DFT results

With HSE06 + spin-orbit coupling, we obtain for positive charge carriers (holes) in NaCuTe [P4/nmm] a Seebeck coefficient at 600 K (doping 1e+18 per cm³) of 542 μV/K, a Seebeck coefficient at 600 K (doping 1e+19 per cm³) of 350 μV/K, a Seebeck coefficient at 600 K (doping 1e+20 per cm³) of 190 μV/K and a Seebeck coefficient at 600 K (doping 1e+21 per cm³) of 82 μV/K.